Relaxed structures from a DFT study of RhCl(CO) adsorbed on Si-terminated MnP-type RhSi(011) (axes b < a < c) precovered with 3.8 Cl per nm²

They can include metastable forms and reference structures, such as a clean host or a free molecule. Learned potentials proposed many of the starting structures, and made any amorphous part.

A slab (CCl7ORh49Si48), relaxed in rev-vdW-DF2 with the first 48 atoms held:
106
Lattice="13.2151 0 0 -5.5688 11.9845 0 0 0 25" pbc="T T F"
Si 12.645 1.027 6
Si 5.431 1.414 6
Si 7.949 4.023 6
Si 0.735 4.41 6
Si 3.253 7.019 6
Si 9.255 7.406 6
Si -1.443 10.016 6
Si 4.559 10.403 6
Rh 10.353 0.718 6.726
Rh 1.421 2.201 6.726
Rh 5.657 3.714 6.726
Rh 9.94 5.197 6.726
Rh 0.961 6.71 6.726
Rh 5.244 8.194 6.726
Rh -3.735 9.707 6.726
Rh 0.548 11.19 6.726
Rh 3.475 0.243 6.992
Rh 7.711 1.756 6.992
Rh -1.221 3.239 6.992
Rh 3.015 4.752 6.992
Rh 7.298 6.235 6.992
Rh -1.681 7.748 6.992
Rh 2.602 9.231 6.992
Rh 6.838 10.744 6.992
Si 3.701 2.543 7.718
Si 9.702 2.93 7.718
Si -0.995 5.539 7.718
Si 5.006 5.926 7.718
Si 7.524 8.535 7.718
Si 0.31 8.922 7.718
Si 2.828 11.531 7.718
Si -4.386 11.918 7.718
Si 0.161 2.173 8.795
Si 6.162 2.559 8.795
Si 8.68 5.169 8.795
Si 1.466 5.556 8.795
Si 3.984 8.165 8.795
Si -3.23 8.552 8.795
Si -0.712 11.161 8.795
Si 5.289 11.548 8.795
Rh 6.848 0.35 9.521
Rh 11.084 1.863 9.521
Rh 2.152 3.346 9.521
Rh 6.388 4.859 9.521
Rh -2.544 6.343 9.521
Rh 1.692 7.856 9.521
Rh 5.975 9.339 9.521
Rh -3.004 10.852 9.521
Rh 4.238 1.391 9.714
Rh 8.438 2.929 9.716
Rh -0.459 4.389 9.724
Rh 3.75 5.941 9.725
Rh 8.059 7.39 9.706
Rh -0.959 8.925 9.71
Rh 3.358 10.378 9.721
Rh 7.565 11.91 9.732
Si 9.126 0.702 10.481
Si 1.946 1.079 10.485
Si 4.417 3.716 10.472
Si 10.463 4.08 10.477
Si -0.275 6.711 10.473
Si 5.767 7.074 10.488
Si 8.248 9.705 10.497
Si 1.069 10.057 10.492
Si 4.744 9.456 11.592
Si 5.646 0.425 11.707
Si 11.714 0.802 11.658
Si 0.973 3.436 11.72
Si 6.963 3.807 11.708
Si 9.494 6.426 11.695
Si 2.271 6.822 11.707
Si -2.417 9.822 11.72
Rh 3.313 0.185 12.214
Rh 7.716 1.582 12.194
Rh -1.382 3.169 12.226
Rh 3.041 4.596 12.199
Rh 7.139 6.157 12.184
Rh -1.658 7.589 12.199
Rh 6.833 10.572 12.217
Rh 2.445 9.16 12.262
Rh 5.004 2.618 12.426
Rh 9.229 4.165 12.446
Rh 0.313 5.624 12.435
Rh 8.845 8.602 12.445
Rh -0.158 10.136 12.45
Rh 0.723 1.159 12.451
Rh 4.517 7.172 12.475
Rh 4.125 11.644 12.569
Si 9.922 1.977 13.042
Si 2.733 2.344 13.275
Si 5.226 4.937 13.267
Si -1.963 5.351 13.256
Si 0.525 7.936 13.292
Si -4.173 10.938 13.272
Si 1.821 11.332 13.299
Si 6.702 8.149 13.386
Rh 4.857 9.456 14.003
C 5.19 11.098 14.888
Cl 2.445 2.54 15.321
Cl 5.478 4.733 15.317
Cl -2.254 5.483 15.31
Cl 0.768 7.78 15.349
Cl -3.939 10.801 15.333
Cl 1.493 11.585 15.34
Cl 6.502 8.122 15.543
O 5.534 11.918 15.627

A slab (CCl7ORh49Si48), relaxed in rev-vdW-DF2 with the first 48 atoms held:
106
Lattice="13.2151 0 0 -5.5688 11.9845 0 0 0 25" pbc="T T F"
Si 12.645 1.027 6
Si 5.431 1.414 6
Si 7.949 4.023 6
Si 0.735 4.41 6
Si 3.253 7.019 6
Si 9.255 7.406 6
Si -1.443 10.016 6
Si 4.559 10.403 6
Rh 10.353 0.718 6.726
Rh 1.421 2.201 6.726
Rh 5.657 3.714 6.726
Rh 9.94 5.197 6.726
Rh 0.961 6.71 6.726
Rh 5.244 8.194 6.726
Rh -3.735 9.707 6.726
Rh 0.548 11.19 6.726
Rh 3.475 0.243 6.992
Rh 7.711 1.756 6.992
Rh -1.221 3.239 6.992
Rh 3.015 4.752 6.992
Rh 7.298 6.235 6.992
Rh -1.681 7.748 6.992
Rh 2.602 9.231 6.992
Rh 6.838 10.744 6.992
Si 3.701 2.543 7.718
Si 9.702 2.93 7.718
Si -0.995 5.539 7.718
Si 5.006 5.926 7.718
Si 7.524 8.535 7.718
Si 0.31 8.922 7.718
Si 2.828 11.531 7.718
Si -4.386 11.918 7.718
Si 0.161 2.173 8.795
Si 6.162 2.559 8.795
Si 8.68 5.169 8.795
Si 1.466 5.556 8.795
Si 3.984 8.165 8.795
Si -3.23 8.552 8.795
Si -0.712 11.161 8.795
Si 5.289 11.548 8.795
Rh 6.848 0.35 9.521
Rh 11.084 1.863 9.521
Rh 2.152 3.346 9.521
Rh 6.388 4.859 9.521
Rh -2.544 6.343 9.521
Rh 1.692 7.856 9.521
Rh 5.975 9.339 9.521
Rh -3.004 10.852 9.521
Rh 4.24 1.395 9.714
Rh 8.438 2.929 9.716
Rh -0.457 4.391 9.726
Rh 3.755 5.951 9.749
Rh 8.057 7.391 9.716
Rh -0.956 8.924 9.709
Rh 3.354 10.376 9.717
Rh 7.565 11.911 9.733
Si 9.126 0.7 10.482
Si 1.947 1.08 10.48
Si 4.406 3.72 10.49
Si 10.464 4.079 10.478
Si -0.272 6.707 10.473
Si 5.754 7.082 10.535
Si 8.25 9.707 10.484
Si 1.065 10.065 10.484
Si 4.735 9.426 11.583
Si 5.654 0.429 11.708
Si 11.703 0.8 11.666
Si 0.985 3.432 11.721
Si 6.965 3.81 11.697
Si 9.489 6.412 11.69
Si 2.265 6.806 11.703
Si -2.406 9.824 11.704
Rh 3.318 0.187 12.209
Rh 7.725 1.58 12.198
Rh -1.377 3.168 12.221
Rh 3.041 4.582 12.247
Rh 7.147 6.175 12.227
Rh -1.662 7.581 12.182
Rh 2.427 9.16 12.24
Rh 6.824 10.559 12.216
Rh 0.717 1.146 12.441
Rh 5.007 2.613 12.43
Rh 9.226 4.15 12.446
Rh 0.314 5.621 12.442
Rh 8.874 8.609 12.431
Rh -0.158 10.141 12.446
Rh 4.141 11.638 12.535
Rh 4.476 7.125 12.572
Si 9.935 1.959 13.065
Si 6.704 8.27 13.237
Si 2.732 2.328 13.277
Si 5.271 4.909 13.296
Si -1.968 5.34 13.253
Si 0.483 7.939 13.297
Si -4.165 10.938 13.257
Si 1.84 11.327 13.29
Rh 4.87 9.356 14.033
Cl 3.832 7.486 15.022
C 5.374 10.721 15.223
Cl 2.441 2.529 15.323
Cl 5.691 4.573 15.304
Cl -2.274 5.454 15.304
Cl -3.93 10.762 15.317
Cl 1.553 11.592 15.333
Cl 0.45 7.926 15.368
O 5.723 11.538 15.955

A slab (CCl7ORh49Si48), relaxed in rev-vdW-DF2 with the first 48 atoms held:
106
Lattice="13.2151 0 0 -5.5688 11.9845 0 0 0 25" pbc="T T F"
Si 12.645 1.027 6
Si 5.431 1.414 6
Si 7.949 4.023 6
Si 0.735 4.41 6
Si 3.253 7.019 6
Si 9.255 7.406 6
Si -1.443 10.016 6
Si 4.559 10.403 6
Rh 10.353 0.718 6.726
Rh 1.421 2.201 6.726
Rh 5.657 3.714 6.726
Rh 9.94 5.197 6.726
Rh 0.961 6.71 6.726
Rh 5.244 8.194 6.726
Rh -3.735 9.707 6.726
Rh 0.548 11.19 6.726
Rh 3.475 0.243 6.992
Rh 7.711 1.756 6.992
Rh -1.221 3.239 6.992
Rh 3.015 4.752 6.992
Rh 7.298 6.235 6.992
Rh -1.681 7.748 6.992
Rh 2.602 9.231 6.992
Rh 6.838 10.744 6.992
Si 3.701 2.543 7.718
Si 9.702 2.93 7.718
Si -0.995 5.539 7.718
Si 5.006 5.926 7.718
Si 7.524 8.535 7.718
Si 0.31 8.922 7.718
Si 2.828 11.531 7.718
Si -4.386 11.918 7.718
Si 0.161 2.173 8.795
Si 6.162 2.559 8.795
Si 8.68 5.169 8.795
Si 1.466 5.556 8.795
Si 3.984 8.165 8.795
Si -3.23 8.552 8.795
Si -0.712 11.161 8.795
Si 5.289 11.548 8.795
Rh 6.848 0.35 9.521
Rh 11.084 1.863 9.521
Rh 2.152 3.346 9.521
Rh 6.388 4.859 9.521
Rh -2.544 6.343 9.521
Rh 1.692 7.856 9.521
Rh 5.975 9.339 9.521
Rh -3.004 10.852 9.521
Rh 4.248 1.416 9.736
Rh 8.446 2.926 9.738
Rh -0.463 4.395 9.719
Rh 3.744 5.929 9.709
Rh 8.049 7.383 9.726
Rh -0.958 8.923 9.727
Rh 3.366 10.382 9.708
Rh 7.56 11.918 9.712
Si 9.108 0.71 10.497
Si 1.94 1.078 10.471
Si 4.418 3.721 10.484
Si 10.437 4.076 10.517
Si -0.269 6.713 10.476
Si 5.755 7.083 10.496
Si 8.239 9.709 10.48
Si 1.071 10.063 10.469
Si 7.019 3.784 11.581
Si 5.67 0.408 11.692
Si 11.659 0.81 11.704
Si 0.958 3.42 11.706
Si 9.438 6.438 11.665
Si 2.27 6.816 11.693
Si 4.793 9.43 11.708
Si -2.429 9.809 11.719
Rh 3.316 0.185 12.195
Rh -1.38 3.175 12.214
Rh 3.036 4.574 12.205
Rh 7.122 6.152 12.221
Rh -1.676 7.564 12.226
Rh 2.445 9.176 12.191
Rh 6.856 10.574 12.21
Rh 7.714 1.57 12.277
Rh 0.704 1.143 12.43
Rh 5.037 2.566 12.447
Rh 0.341 5.625 12.443
Rh 8.823 8.616 12.437
Rh -0.166 10.133 12.433
Rh 4.128 11.602 12.443
Rh 4.51 7.169 12.459
Rh 9.226 4.138 12.627
Si -1.923 5.337 13.034
Si 5.104 5.022 13.238
Si 9.962 1.905 13.311
Si 2.717 2.317 13.262
Si 0.551 7.956 13.254
Si 6.548 8.329 13.269
Si -4.163 10.945 13.269
Si 1.86 11.28 13.287
Rh 6.852 3.84 14.057
Cl 8.755 4.799 15.064
Cl 10.38 1.604 15.323
Cl 2.417 2.546 15.307
Cl 0.779 7.748 15.309
Cl 6.314 8.459 15.33
Cl -3.861 10.788 15.316
Cl 1.634 11.406 15.345
C 6.063 2.85 15.445
O 5.595 2.265 16.315

A slab (CCl7ORh49Si48), relaxed in rev-vdW-DF2 with the first 48 atoms held:
106
Lattice="13.2151 0 0 -5.5688 11.9845 0 0 0 25" pbc="T T F"
Si 12.645 1.027 6
Si 5.431 1.414 6
Si 7.949 4.023 6
Si 0.735 4.41 6
Si 3.253 7.019 6
Si 9.255 7.406 6
Si -1.443 10.016 6
Si 4.559 10.403 6
Rh 10.353 0.718 6.726
Rh 1.421 2.201 6.726
Rh 5.657 3.714 6.726
Rh 9.94 5.197 6.726
Rh 0.961 6.71 6.726
Rh 5.244 8.194 6.726
Rh -3.735 9.707 6.726
Rh 0.548 11.19 6.726
Rh 3.475 0.243 6.992
Rh 7.711 1.756 6.992
Rh -1.221 3.239 6.992
Rh 3.015 4.752 6.992
Rh 7.298 6.235 6.992
Rh -1.681 7.748 6.992
Rh 2.602 9.231 6.992
Rh 6.838 10.744 6.992
Si 3.701 2.543 7.718
Si 9.702 2.93 7.718
Si -0.995 5.539 7.718
Si 5.006 5.926 7.718
Si 7.524 8.535 7.718
Si 0.31 8.922 7.718
Si 2.828 11.531 7.718
Si -4.386 11.918 7.718
Si 0.161 2.173 8.795
Si 6.162 2.559 8.795
Si 8.68 5.169 8.795
Si 1.466 5.556 8.795
Si 3.984 8.165 8.795
Si -3.23 8.552 8.795
Si -0.712 11.161 8.795
Si 5.289 11.548 8.795
Rh 6.848 0.35 9.521
Rh 11.084 1.863 9.521
Rh 2.152 3.346 9.521
Rh 6.388 4.859 9.521
Rh -2.544 6.343 9.521
Rh 1.692 7.856 9.521
Rh 5.975 9.339 9.521
Rh -3.004 10.852 9.521
Rh 4.236 1.391 9.714
Rh 8.432 2.934 9.715
Rh -0.456 4.39 9.715
Rh 3.738 5.927 9.716
Rh 8.063 7.387 9.717
Rh -0.952 8.945 9.738
Rh 3.371 10.383 9.724
Rh 7.56 11.922 9.714
Si 9.115 0.727 10.465
Si 1.94 1.075 10.479
Si 4.419 3.711 10.478
Si 10.464 4.071 10.472
Si -0.284 6.715 10.473
Si 5.766 7.067 10.481
Si 8.237 9.708 10.476
Si 1.083 10.08 10.464
Si 5.633 0.422 11.684
Si 11.665 0.818 11.711
Si 0.964 3.416 11.714
Si 6.954 3.815 11.715
Si 9.477 6.423 11.715
Si 2.271 6.79 11.703
Si 4.774 9.408 11.702
Si -2.436 9.797 11.711
Rh 3.305 0.178 12.205
Rh 7.715 1.579 12.207
Rh -1.383 3.171 12.2
Rh 3.03 4.573 12.205
Rh 7.138 6.171 12.204
Rh -1.669 7.552 12.22
Rh 2.423 9.125 12.19
Rh 6.846 10.569 12.201
Rh 0.705 1.142 12.44
Rh 4.999 2.614 12.437
Rh 9.22 4.134 12.425
Rh 0.303 5.604 12.42
Rh 4.531 7.132 12.443
Rh 8.822 8.613 12.433
Rh -0.188 10.103 12.419
Rh 4.134 11.603 12.416
Si 1.867 11.397 13.191
Si 9.914 1.948 13.258
Si 2.719 2.32 13.275
Si 5.224 4.939 13.273
Si -1.982 5.302 13.266
Si 0.529 7.896 13.291
Si 6.54 8.315 13.265
Si -4.181 10.932 13.271
Rh 1.332 9.837 14.708
Cl 10.164 1.75 15.313
Cl 2.462 2.525 15.324
Cl 5.518 4.788 15.322
Cl -2.253 5.503 15.315
Cl 6.265 8.536 15.313
Cl -3.858 10.774 15.316
Cl 0.893 7.44 15.408
C 0.347 10.931 15.865
O -0.33 11.654 16.451

A slab (CCl7ORh49Si48), relaxed in rev-vdW-DF2 with the first 48 atoms held:
106
Lattice="13.2151 0 0 -5.5688 11.9845 0 0 0 25" pbc="T T F"
Si 12.645 1.027 6
Si 5.431 1.414 6
Si 7.949 4.023 6
Si 0.735 4.41 6
Si 3.253 7.019 6
Si 9.255 7.406 6
Si -1.443 10.016 6
Si 4.559 10.403 6
Rh 10.353 0.718 6.726
Rh 1.421 2.201 6.726
Rh 5.657 3.714 6.726
Rh 9.94 5.197 6.726
Rh 0.961 6.71 6.726
Rh 5.244 8.194 6.726
Rh -3.735 9.707 6.726
Rh 0.548 11.19 6.726
Rh 3.475 0.243 6.992
Rh 7.711 1.756 6.992
Rh -1.221 3.239 6.992
Rh 3.015 4.752 6.992
Rh 7.298 6.235 6.992
Rh -1.681 7.748 6.992
Rh 2.602 9.231 6.992
Rh 6.838 10.744 6.992
Si 3.701 2.543 7.718
Si 9.702 2.93 7.718
Si -0.995 5.539 7.718
Si 5.006 5.926 7.718
Si 7.524 8.535 7.718
Si 0.31 8.922 7.718
Si 2.828 11.531 7.718
Si -4.386 11.918 7.718
Si 0.161 2.173 8.795
Si 6.162 2.559 8.795
Si 8.68 5.169 8.795
Si 1.466 5.556 8.795
Si 3.984 8.165 8.795
Si -3.23 8.552 8.795
Si -0.712 11.161 8.795
Si 5.289 11.548 8.795
Rh 6.848 0.35 9.521
Rh 11.084 1.863 9.521
Rh 2.152 3.346 9.521
Rh 6.388 4.859 9.521
Rh -2.544 6.343 9.521
Rh 1.692 7.856 9.521
Rh 5.975 9.339 9.521
Rh -3.004 10.852 9.521
Rh 4.24 1.396 9.717
Rh 8.43 2.926 9.729
Rh -0.454 4.395 9.723
Rh 3.747 5.931 9.732
Rh 8.053 7.385 9.728
Rh -0.956 8.928 9.72
Rh 3.375 10.393 9.685
Rh 7.56 11.922 9.72
Si 1.058 10.097 10.422
Si 9.116 0.717 10.487
Si 1.942 1.08 10.475
Si 4.414 3.715 10.494
Si 10.463 4.068 10.471
Si -0.277 6.707 10.479
Si 5.733 7.079 10.545
Si 8.234 9.711 10.476
Si 5.643 0.423 11.698
Si 11.66 0.81 11.718
Si 0.976 3.434 11.713
Si 6.955 3.798 11.713
Si 9.466 6.417 11.708
Si 2.303 6.772 11.668
Si 4.821 9.406 11.683
Si -2.411 9.812 11.705
Rh 2.475 9.122 12.032
Rh 3.316 0.187 12.201
Rh 7.711 1.545 12.246
Rh -1.375 3.18 12.201
Rh 3.045 4.574 12.242
Rh 7.131 6.175 12.22
Rh -1.677 7.561 12.206
Rh 6.863 10.568 12.224
Rh 0.71 1.152 12.434
Rh 5.002 2.614 12.447
Rh 9.219 4.128 12.43
Rh 8.843 8.616 12.419
Rh -0.142 10.102 12.441
Rh 4.132 11.588 12.441
Rh 0.317 5.628 12.467
Rh 4.525 7.165 12.624
Si 0.508 7.92 13.186
Si 1.835 11.279 13.217
Si 9.926 1.943 13.265
Si 2.718 2.32 13.286
Si 5.253 4.938 13.318
Si -1.988 5.305 13.264
Si 6.605 8.323 13.323
Si -4.156 10.942 13.266
Rh 1.778 9.288 14.557
Cl 3.404 7.568 14.899
Cl 10.18 1.774 15.321
Cl 2.446 2.54 15.331
Cl 5.644 4.659 15.338
Cl -2.218 5.539 15.316
Cl -3.77 10.809 15.3
Cl 6.688 8.473 15.386
C 0.878 9.606 16.2
O 0.233 9.811 17.129

A slab (CCl7ORh49Si48), relaxed in rev-vdW-DF2 with the first 48 atoms held:
106
Lattice="13.2151 0 0 -5.5688 11.9845 0 0 0 25" pbc="T T F"
Si 12.645 1.027 6
Si 5.431 1.414 6
Si 7.949 4.023 6
Si 0.735 4.41 6
Si 3.253 7.019 6
Si 9.255 7.406 6
Si -1.443 10.016 6
Si 4.559 10.403 6
Rh 10.353 0.718 6.726
Rh 1.421 2.201 6.726
Rh 5.657 3.714 6.726
Rh 9.94 5.197 6.726
Rh 0.961 6.71 6.726
Rh 5.244 8.194 6.726
Rh -3.735 9.707 6.726
Rh 0.548 11.19 6.726
Rh 3.475 0.243 6.992
Rh 7.711 1.756 6.992
Rh -1.221 3.239 6.992
Rh 3.015 4.752 6.992
Rh 7.298 6.235 6.992
Rh -1.681 7.748 6.992
Rh 2.602 9.231 6.992
Rh 6.838 10.744 6.992
Si 3.701 2.543 7.718
Si 9.702 2.93 7.718
Si -0.995 5.539 7.718
Si 5.006 5.926 7.718
Si 7.524 8.535 7.718
Si 0.31 8.922 7.718
Si 2.828 11.531 7.718
Si -4.386 11.918 7.718
Si 0.161 2.173 8.795
Si 6.162 2.559 8.795
Si 8.68 5.169 8.795
Si 1.466 5.556 8.795
Si 3.984 8.165 8.795
Si -3.23 8.552 8.795
Si -0.712 11.161 8.795
Si 5.289 11.548 8.795
Rh 6.848 0.35 9.521
Rh 11.084 1.863 9.521
Rh 2.152 3.346 9.521
Rh 6.388 4.859 9.521
Rh -2.544 6.343 9.521
Rh 1.692 7.856 9.521
Rh 5.975 9.339 9.521
Rh -3.004 10.852 9.521
Rh 4.24 1.394 9.711
Rh 8.434 2.927 9.713
Rh -0.454 4.392 9.72
Rh 3.756 5.943 9.744
Rh 8.057 7.393 9.719
Rh -0.952 8.927 9.711
Rh 3.353 10.376 9.724
Rh 7.562 11.915 9.735
Si 9.127 0.708 10.491
Si 1.945 1.079 10.477
Si 4.412 3.712 10.487
Si 10.466 4.066 10.471
Si -0.278 6.704 10.463
Si 5.756 7.081 10.53
Si 8.245 9.715 10.492
Si 1.06 10.079 10.495
Si 2.298 6.771 11.647
Si 4.744 9.431 11.585
Si 5.663 0.431 11.705
Si 11.658 0.832 11.718
Si 0.979 3.433 11.718
Si 6.963 3.801 11.698
Si 9.481 6.417 11.696
Si -2.407 9.835 11.712
Rh 3.316 0.196 12.209
Rh 7.738 1.582 12.198
Rh -1.372 3.187 12.206
Rh 3.042 4.565 12.238
Rh 7.142 6.167 12.22
Rh -1.673 7.589 12.188
Rh 6.81 10.565 12.227
Rh 2.431 9.158 12.252
Rh 0.702 1.148 12.432
Rh 5.011 2.611 12.435
Rh 9.223 4.144 12.423
Rh 8.864 8.615 12.437
Rh 0.312 5.624 12.455
Rh -0.151 10.158 12.479
Rh 4.141 11.633 12.508
Rh 4.471 7.116 12.559
Si 0.515 7.929 13.058
Si 6.695 8.261 13.238
Si 9.914 1.979 13.285
Si 2.724 2.322 13.28
Si 5.268 4.907 13.298
Si -1.983 5.317 13.254
Si -4.171 10.95 13.257
Si 1.858 11.36 13.294
Rh 4.865 9.32 14.048
Cl 3.624 7.518 14.963
Cl 2.433 2.519 15.325
Cl 5.658 4.631 15.318
Cl -2.206 5.61 15.298
Cl -3.91 10.77 15.313
Cl 1.549 11.499 15.347
Cl 10.051 2.022 15.352
C 5.463 10.528 15.356
O 5.905 11.195 16.18

A slab (Cl6Rh48Si48), relaxed in rev-vdW-DF2 with the first 48 atoms held:
102
Lattice="13.2151 0 0 -5.5688 11.9845 0 0 0 25" pbc="T T F"
Si 12.645 1.027 6
Si 5.431 1.414 6
Si 7.949 4.023 6
Si 0.735 4.41 6
Si 3.253 7.019 6
Si 9.255 7.406 6
Si -1.443 10.016 6
Si 4.559 10.403 6
Rh 10.353 0.718 6.726
Rh 1.421 2.201 6.726
Rh 5.657 3.714 6.726
Rh 9.94 5.197 6.726
Rh 0.961 6.71 6.726
Rh 5.244 8.194 6.726
Rh -3.735 9.707 6.726
Rh 0.548 11.19 6.726
Rh 3.475 0.243 6.992
Rh 7.711 1.756 6.992
Rh -1.221 3.239 6.992
Rh 3.015 4.752 6.992
Rh 7.298 6.235 6.992
Rh -1.681 7.748 6.992
Rh 2.602 9.231 6.992
Rh 6.838 10.744 6.992
Si 3.701 2.543 7.718
Si 9.702 2.93 7.718
Si -0.995 5.539 7.718
Si 5.006 5.926 7.718
Si 7.524 8.535 7.718
Si 0.31 8.922 7.718
Si 2.828 11.531 7.718
Si -4.386 11.918 7.718
Si 0.161 2.173 8.795
Si 6.162 2.559 8.795
Si 8.68 5.169 8.795
Si 1.466 5.556 8.795
Si 3.984 8.165 8.795
Si -3.23 8.552 8.795
Si -0.712 11.161 8.795
Si 5.289 11.548 8.795
Rh 6.848 0.35 9.521
Rh 11.084 1.863 9.521
Rh 2.152 3.346 9.521
Rh 6.388 4.859 9.521
Rh -2.544 6.343 9.521
Rh 1.692 7.856 9.521
Rh 5.975 9.339 9.521
Rh -3.004 10.852 9.521
Rh 4.238 1.391 9.708
Rh 8.432 2.931 9.711
Rh -0.458 4.389 9.714
Rh 3.74 5.923 9.714
Rh 8.06 7.388 9.715
Rh -0.957 8.925 9.712
Rh 3.358 10.381 9.724
Rh 7.561 11.92 9.722
Si 9.113 0.72 10.476
Si 1.944 1.078 10.473
Si 4.421 3.707 10.472
Si 10.461 4.072 10.473
Si -0.276 6.703 10.469
Si 5.76 7.067 10.473
Si 8.251 9.709 10.481
Si 1.062 10.076 10.482
Si 5.658 0.437 11.705
Si 11.655 0.823 11.717
Si 0.967 3.438 11.714
Si 6.966 3.809 11.711
Si 9.484 6.428 11.714
Si 2.315 6.788 11.678
Si 4.742 9.442 11.681
Si -2.426 9.823 11.708
Rh 3.313 0.197 12.204
Rh 7.726 1.588 12.203
Rh -1.375 3.183 12.199
Rh 3.038 4.577 12.202
Rh 7.15 6.166 12.202
Rh -1.672 7.588 12.201
Rh 2.426 9.16 12.229
Rh 6.84 10.564 12.22
Rh 0.702 1.152 12.428
Rh 5.003 2.622 12.435
Rh 9.23 4.142 12.434
Rh 4.123 11.618 12.441
Rh 0.311 5.626 12.458
Rh 4.548 7.14 12.473
Rh 8.842 8.628 12.453
Rh -0.165 10.159 12.456
Si 0.528 7.942 13.053
Si 6.55 8.325 13.051
Si 9.917 1.959 13.269
Si 2.723 2.325 13.272
Si 5.227 4.927 13.271
Si -1.978 5.314 13.261
Si -4.157 10.961 13.259
Si 1.846 11.342 13.27
Cl 10.224 1.806 15.317
Cl 2.452 2.532 15.32
Cl 5.565 4.811 15.319
Cl -2.199 5.564 15.313
Cl -3.93 10.777 15.318
Cl 1.575 11.479 15.327
